{"formula": "polar orthorhombic (Pca21) HfO2 with Si on 3.12% of the cation sites and Sn on 3.12% of the cation sites", "case": "stress-free, one quasi-random Hf30SiSnO64 cell", "xc": "DFT-r2SCAN", "remark": "not checked against measurements", "mean optical permittivity": 4.65}
{"formula": "amorphous indium-zinc oxide (1:1 In:Zn)", "case": "O atom (bonded to 3 In at 2.05 to 2.20 Å), melt-quench model no. 2, without defects", "xc": "r²SCAN with semicore states", "remark": "such values missed their lab check; a learned potential made the glass", "quadrupole coupling C_Q of ¹⁷O [MHz]": 3.93}
{"formula": "conversion of adsorbed AlH(CH3)2 and adsorbed TiBr4 into adsorbed AlH(CH3)2Br and adsorbed TiBr3 on Al-terminated Al3Ti(110)", "xc": "rev-vdW-DF2", "Ti-Br distance in the transition state (breaking bond) [Å]": 3.65, "Al-Br distance in the transition state (forming bond) [Å]": 2.99, "magnitude of the transition state's imaginary frequency (rigid slab) [cm-1]": 42, "net Bader charge on the adsorbate in the transition state [e]": -2.01, "zero-point correction to the forward barrier [eV]": -0.02}
{"formula": "reaction Hf(N(CH3)2)2(NH2)* → Hf(N(CH3)2)2* + NH2* on Hf/N-terminated HfN(100)", "xc": "r²SCAN+rVV10//rev-vdW-DF2", "remark": "the same calculation in rev-vdW-DF2 missed its lab check; the program warned about an electronic state", "activation barrier from the adsorbed reactant [eV]": 0.89}
{"formula": "isolated slab with 4 metal-atom layers built from bulk ferroelectric Pca21 HfO2 in the (001) orientation", "case": "c as the polar axis, unpassivated, surface polarity assigned as cleaved", "xc": "one-shot HSE06 on r²SCAN+rVV10 orbitals and geometries", "remark": "not checked against measurements", "energy of the crystal that it was cut from relative to the bulk monoclinic (P21/c) phase [meV per cation]": 71.9}
{"formula": "gas-phase reaction SiF3CH3 → SiF3CH2 + H", "xc": "r²SCAN+rVV10//PBE0-D3(BJ)", "remark": "not checked against measurements", "reaction enthalpy at 298 K [kJ/mol]": 413.1}
{"formula": "the reaction RuCl2(CO)3(g) + 2/3 SiH3CH3(g) → Ru(s) + 2/3 SiCl3CH3(g) + 3 CO(g) + H2(g)", "xc": "ωB97M(2) with measured sublimation enthalpies", "remark": "the same calculation in ωB97M-V missed its lab check", "reaction enthalpy at 298 K [eV]": -0.45}
{"formula": "Gd- and Nb-codoped o-ZrO2 (Pca2₁), Gd at 12.5% and Nb at 12.5% of the cation sublattice", "case": "zero stress, single Zr24Gd4Nb4O64 SQS, homogeneous polarization switching via the tetragonal phase", "xc": "DFT-PBEsol", "remark": "the same calculation in r2SCAN+rVV10 missed its lab check; real films switch at far lower fields", "intrinsic coercive field from the path's steepest slope (forward) [MV/cm]": 5.7, "intrinsic coercive field from the path's steepest slope (backward) [MV/cm]": 7.5}